DFT results

GGA-PBEsol gives Ti incorporated on the Hf sublattice (3-fold site) in hexagonal hafnium chromium nitride (Hf4CrN3) in P6_3/mmc (Ti doping level: 12.5%) an electronic density of states near the Fermi level (within about 0.4 eV) of 0.515 states/eV per atom, a spin polarization ratio near the Fermi energy of 4.58 %, a M_tot per cell of 4.896 Bohr magnetons and a largest on-site spin moment of 2.494 Bohr magnetons. r²SCAN gives the (100) facet of γ-TeO2 (4.3 Å thick film) a VBM depth below vacuum of 6.27 eV. vdW-DF2 predicts that a (0001) surface slab of Mn2Ga2Sn intermetallic (thickness ≈ 15 Å, indices referred to the ordered cell, Al substituted for the outermost Ga) has a work function Φ of 4.60 eV. HSEsol gives the neutral Sc vacancy in cubic Laves phase ScCo2 (supercell size: 24 atoms) (remark: doubtful: the cells may be in different spin or electronic states, so their differences needn't come from the stated change) an electronic density of states near the Fermi level (within about 0.4 eV) of 0.343 states/eV per atom, a spin polarization ratio near the Fermi energy of -8.98 %, a M_tot per cell of 21.52 Bohr magnetons and a largest on-site spin moment of 2.040 Bohr magnetons. HSE06+D3(BJ) predicts that P substituting for Te in Pt3S4Te2 in C2/m (1 in 6) (remark: doubtful: the cell isn't fully relaxed) has a theoretical energy gap between occupied and unoccupied states of 0.000 eV. r²SCAN predicts that monoclinic Ag2Al2SSe3 in C2 has a theoretical bandgap of 1.96 eV. HISS predicts that the (110) facet of tetragonal MgSc5Ni4 intermetallic in P4/mmm (8.9 Å thick film) has a work function Φ of 3.40 eV. HSE gives Sr incorporated on the Pb sublattice in monoclinic rubidium thorium lead sulfide (Rb2ThPbS4) in P2/m (1 out of 4) a unit-cell parameter a of 7.440 Å, a unit cell dimension b of 4.271 Å, a lattice constant c of 8.018 Å, a mean distance between the dopant and its 6 nearest neighbours of 2.992 Å and a relative change in volume per atom of 0.237 %. MS0 gives Mg4Hf3ZrRh4Ga4 in P-43m a refractive index at 193 nm of 1.206 and an optical constant k at λ = 193 nm of 2.255. HSE gives the (11-20) facet of rhombohedral Ta7Mo intermetallic in R-3m (6.9 Å thick film) a theoretical bandgap of 0.00 eV. r2SCAN+SOC predicts that P incorporated on the Te sublattice in orthorhombic ScTeSe in Cmcm (P doping level: 12.5%) has an electronic density of states near the Fermi level (within about 0.4 eV) of 0.194 states/eV per atom. r2SCAN+rVV10 predicts that Sb incorporated on the Sn sublattice in trigonal barium gallium tin hydride (BaGaSnH) in P3m1 (1 out of 9) (remark: doubtful) has a ΔE_sub of -0.11 eV. HISS predicts that orthorhombic barium titanium oxide (BaTiO3) in Amm2 has a theoretical widest gap in the density of states around EF of 4.295 eV and a theoretical energy gap between occupied and unoccupied states of 4.295 eV. As measured, BaTiO3 (tetragonal, P4mm) has a band gap of 3.2 eV (approximate). r²SCAN predicts that the (110) facet of orthorhombic V2RhPt3 intermetallic in Pmm2 (8.7 Å thick film) has a work function Φ of 5.05 eV. MACE-MPA-0 (machine-learned potential) gives orthorhombic nickel ruthenium silicide (NiRu7Si12) in C222 (remark: doubtful: the cell and its end members may not have kept one structure) an excess enthalpy over a mechanical mixture of P-4c2 Ru2Si3 and P-4c2 Ni2Si3 of -3.854 meV/atom. PET-MAD-S 1.6 (machine-learned potential) gives MgSc7Rh2Ag6 in I4mm a formation enthalpy of -0.45 eV atom⁻¹. r²SCAN gives HfNi2Si2 in P4/nmm a unit-cell parameter a of 3.698 Å, a lattice constant c of 9.723 Å, a theoretical density of 8.796 g/cm³, a mean nearest-neighbor separation of 2.358 Å and a shortest interatomic distance of 2.217 Å. GGA-PBEsol gives Nb incorporated on the Hf sublattice (site 1 of 2) in orthorhombic Hf2GeSiO8 in Cmm2 (1 out of 8) a M_tot per cell of 1 Bohr magnetons. HSE gives the neutral S vacancy (site 3 of 8) in monoclinic cadmium zinc sulfide (Cd3ZnS4) in Pm (32-atom supercell, referenced to the pure elements) (remark: doubtful: it includes the strain energy of another functional's geometry) an energy of formation of 3.02 eV. N12 gives a 2D sheet of hexagonal AlB2N3 in P6_3/mcm (1-layer) a theoretical lowest direct bandgap of 3.694 eV. r²SCAN gives Co substituting for Si in SnSiGe2 in Amm2 (1 in 8) a unit-cell parameter a of 4.119 Å, a unit cell dimension b of 8.238 Å, a lattice constant c of 11.58 Å, a mean distance between the dopant and its 4 nearest neighbours of 2.331 Å and a relative change in volume per atom of -1.198 %. r2SCAN+SOC gives a neutral Pd self-interstitial in rhombohedral PtPd3In4 intermetallic in R3 (32-atom supercell, referenced to the pure elements) an energy of formation of 2.12 eV. r²SCAN predicts that the (100) facet of tetragonal LaRhAgGa2 intermetallic in P4/nmm (6.5 Å thick film) has an electronic density of states near the Fermi level (within about 0.2 eV) of 0.536 states/eV per atom. LDA predicts that K2CdSnS4 in I-42m has a theoretical bandgap of 2.06 eV. As measured, K2CdSnS4 (monoclinic) has a band gap of 2.2 eV. SCAN+rVV10 gives the neutral Li interstitial in trigonal calcium indium gallium fluoride (CaInGaF6) in P312 (27-atom supercell, referenced to the pure elements) (remark: doubtful: it includes the strain energy of another functional's geometry) an energy of formation of -1.42 eV. PET-MAD-S 1.6 (machine-learned potential) predicts that P incorporated on the Ge sublattice (site 1 of 3) in monoclinic Si8C5Ge3 in Cm (1 out of 6) has a ΔE_sub of -1.03 eV. HSE gives trigonal Sc2Au3In intermetallic in P-3m1 (remark: doubtful: it includes the strain energy of another functional's geometry) a formation enthalpy of -0.75 eV atom⁻¹. r²SCAN predicts that tetragonal Ba2RhPdGa intermetallic in P4/nmm has a mean atomic volume of 30.0 Å^3/atom. HISS gives the (101) facet of tetragonal titanium ruthenium silicide (TiRu5Si4) in P4/mmm (11.5 Å thick film) a work function Φ of 4.10 eV. PET-OMat-S (machine-learned potential) gives tetragonal U4Sb4BiAs3 in I-42m a B0 of 76 GPa. r²SCAN gives triclinic MgAu8Al2 intermetallic in P-1 a unit-cell parameter a of 4.068 Å, a unit cell dimension b of 6.619 Å and a lattice constant c of 7.594 Å. GGA-PBEsol gives the (100) surface of Cs2PtHgBr6 in I4/mmm (11.7 Å film) a conduction band minimum below the vacuum level of 4.64 eV.